Computed values

AlAgS$_{2}$ (P3m1, #156), ε_[1$\bar{1}$00] = +2%, uniaxial / AM05 (remark: doubtful) / hole conductivity effective mass (directional harmonic mean) 0.695 m0
TiO$_{2}$ (Fd$\bar{3}$m, #227) / MS2 (remark: doubtful) / hole conductivity effective mass (directional harmonic mean) 1.379 m0; vs measured: TiO2 (anatase, I41/amd): hole mass = 0.8 m_e
normal spinel Mg2TiO4 (Fd-3m) / PBE (remark: doubtful) / hole conductivity effective mass (directional harmonic mean) 1.777 m0
Hf$_{2}$SrBaO$_{6}$ (P4/mmm, #123), +1.6% equibiaxial strain in (110) / PBEsol (remark: doubtful) / hole conductivity effective mass (directional harmonic mean) 1.213 m0 / strain energy 7.117 meV atom⁻¹